Simulation summary

At the HSE06 ΔSCF on r2SCAN+rVV10 geometries level, a Cl atom (bonded to 2 Ga of the surface) of reacted MoO2Cl2 (split into ClMoO2 (on Ga and O) and Cl (on Ga)) on bare (010)-oriented β-Ga2O3 surface (surface coverage 0.73 nm⁻²) (remark: not checked against measurements; the surface is metastable, as it has a lower form; other products may be lower) shows a Cl 2p3/2 binding energy minus that of Cl bonded to Mo in gaseous MoO2Cl2 of -1.26 eV.
At the r2SCAN ΔSCF on r2SCAN+rVV10 geometries level, a Cl atom (bonded to Si; Cl-Si 2.21 Å) of intact adsorbed Si2Cl6 on bare monoclinic ZrO2(-111) (coverage 0.75 per nm²) (remark: not checked against measurements; at best metastable, as a reacted form is lower) shows a Cl 2p3/2 binding energy minus that of Cl bonded to Si in gaseous Si2Cl6 of -3.22 eV, a ΔBE_initial(Cl 2p3/2) vs. Cl bonded to Si in Si2Cl6(g) of -1.83 eV and a final-state term of ΔBE(Cl 2p3/2) vs. gas-phase Si2Cl6 (reference Cl bonded to Si) of -1.39 eV.